Calculated properties

When SnCdGe2O7 [C2] (-2.4% biaxial strain in the (001) plane, other dimensions held) is calculated with r2SCAN, the mean nearest-neighbour (NN) spacing is 1.800 Å, the shortest Sn–neighbor distance in the first coordination shell is 2.018 Å and the maximum first-shell Sn–neighbour separation r_max is 2.067 Å.

We ran rev-vdW-DF2 on CuW [P4/mmm] and found that its N(E) within ~0.2 eV of EF is 0.796 states/eV per atom and its mean magnitude of the group velocity on the Fermi surface is 4.886 10⁵ m/s.